Calculated properties

Compound	Theory	Remark	Transition-state enthalpy at 298 K (relative to the separated reactants, singlet path, step 2 of 2) [kJ/mol]
homogeneous gas reaction MoO<sub>2</sub>I<sub>2</sub> + BH<sub>3</sub> → MoH(O)(BH<sub>2</sub>O)I<sub>2</sub> (addition route)	r2SCAN-D4//ωB97X-D3(BJ)	not checked against measurements; one step's saddle wasn't found in DFT	-60.4